compound, space group, system, theory, remark, result
MnReAl, No. 107, -, PBEsol, doubtful: it relaxed to a cell whose proportions differ from the given one's by over 8%, volume per atom 12.7 A^3/atom
BaPt3Cu2, P6/mmm, "neutral Cu vacancy, 36-atom cell", vdW-DF2, -, density of states within about 0.4 eV of the Fermi energy 0.528 states/eV per atom
alpha-PbO2, Pbcn, "(010) surface, 14.8 Å film", r2SCAN, -, surface formation energy 1.06 J m-2
SnGe, P-1, "neutral Sn vacancy (site 2 of 3), 24-atom cell", PBEsol, -, density of states within about 0.4 eV of the Fermi energy 0.178 states/eV per atom
K2NaRhF6, Fm-3m, -, HSE06, -, computed band gap 4.57 eV
ScHfRhCo, No. 216, "(110) surface plane, 4.5-Å-thick slab", HSE06, -, net spin moment 0.16 μB/atom
BiTaO₄ (bismuth orthotantalate), No. 2, "Hf dopant on a Ta site (Hf_Ta) (site 2 of 2), site fraction 1/4", TPSS, -, net magnetic moment of the simulation cell (spin only) 0.977 μ_B; maximum site-projected spin moment 0.177 μ_B
BaCoO₃ (barium cobaltate), No. 63, "(100) surface plane, 8.5-Å-thick slab", HSEsol, -, maximum site-projected spin moment 2.177 μ_B